Simulation summary

Within PBEsol ΔSCF on r²SCAN geometries, an Al atom (bonded to 3 O at 1.81 to 1.83 Å and 1 Mo at 2.70 Å; 2.3 Å into the amorphous Al2O3 from the electrode's outer plane) in a stack of metal-insulator-metal structure with Mo(110) electrodes and an amorphous Al<sub>2</sub>O<sub>3</sub> dielectric (remark: atoms' shifts narrowly missed their lab check; one small model of the interface; the stack has a lower, rebuilt form; the oxide's binding energies are probably too high) is found to have an Al 2p core-electron binding energy (CEBE) from the Fermi level, with one-line calibration to experiment of 74.04 eV. Within PBEsol ΔSCF on r²SCAN geometries, an Al atom (bonded to 1 O at 1.90 Å and 7 Ti at 2.61 to 3.11 Å; 3.2 Å from the defect's centre; in the electrode's outer plane) at Al on Hf's site (2.9 Å into the amorphous HfO2 from the electrode's outer plane) in a stack of Ti<sub>3</sub>AlC(001)/a-HfO<sub>2</sub>/Ti<sub>3</sub>AlC(001) MIM structure (remark: atoms' shifts narrowly missed their lab check; one small model of the interface; includes a wider rearrangement of the stack; the stack's own moments are left out) is found to have an Al 2p core-electron binding energy (CEBE) from the Fermi level, with one-line calibration to experiment of 72.78 eV. Within LAK ΔSCF on r²SCAN geometries, an Al atom (bonded to 5 O at 1.82 to 2.11 Å and 1 N at 2.00 Å; bonded to the added O; 2.0 Å into the amorphous Al2O3 from the electrode's outer plane) at interstitial O (1.9 Å into the amorphous Al2O3 from the electrode's outer plane) in a stack of TiN(001)/a-Al<sub>2</sub>O<sub>3</sub>/TiN(001) MIM structure (remark: atoms' shifts narrowly missed their lab check; one small model of the interface; the stack has a lower, rebuilt form; includes a wider rearrangement of the stack; the oxide's binding energies are probably too high) is found to have an Al 2p core-electron binding energy (CEBE) from the Fermi level, with one-line calibration to experiment of 75.49 eV. Within LAK ΔSCF on r²SCAN geometries, an Al atom (bonded to 4 O at 1.78 to 1.90 Å and 1 N at 1.95 Å; 2.4 Å into the amorphous Al2O3 from the electrode's outer plane) in a stack of TaN(001)/a-Al<sub>2</sub>O<sub>3</sub>/TaN(001) MIM structure (remark: atoms' shifts narrowly missed their lab check; one small model of the interface; the stack has a lower, rebuilt form; the oxide's binding energies are probably too high) is found to have an Al 2p core-electron binding energy (CEBE) from the Fermi level, with one-line calibration to experiment of 76.03 eV.